DFT results

- LiAsTeO6 (space group P4_2nm, tetragonal): r2SCAN with spin-orbit coupling r2SCAN spin splitting at the valence band maximum 0.000 meV, linear spin-splitting coefficient at the valence band maximum (r2SCAN) 0.00 eV Å, relative weight of the Rashba component in the r2SCAN valence-band-edge spin texture 0.00 %, spin splitting at the bottom of the conduction band with the r2SCAN meta-GGA 0.000 meV, r²SCAN linear spin-splitting constant α_CBM 0.01 eV Å
- W18CS35 (space group P3m1, trigonal): r2SCAN with spin-orbit coupling r2SCAN spin splitting at the valence band maximum 0.000 meV, linear spin-splitting coefficient at the valence band maximum (r2SCAN) 0.00 eV Å, relative weight of the Rashba component in the r2SCAN valence-band-edge spin texture 0.00 %, spin splitting at the bottom of the conduction band with the r2SCAN meta-GGA 79 meV, valley splitting at the valence band maximum (r2SCAN) 0.000 meV
- HgGa2S4 (space group I-4): r2SCAN with spin-orbit coupling r2SCAN spin splitting at the valence band maximum 0.000 meV, linear spin-splitting coefficient at the valence band maximum (r2SCAN) 0.14 eV Å, relative weight of the Rashba component in the r2SCAN valence-band-edge spin texture 0.00 %, spin splitting at the bottom of the conduction band with the r2SCAN meta-GGA 0.000 meV, r²SCAN linear spin-splitting constant α_CBM 0.05 eV Å